Task: estimate the rev-vdW-DF2 result for atomic I adsorbed on Si-terminated MnP-type RhSi(011) (axes b < a < c) precovered with 10.1 F per nm² (1.58 nm² cell) (remark: the surface itself rearranges; an adsorbed state may be short-lived; the layer has a lower arrangement that the search missed; may include a further rebuilding of the surface).
Answer: shortest adsorbate-to-substrate I–Rh bond distance 2.67 Å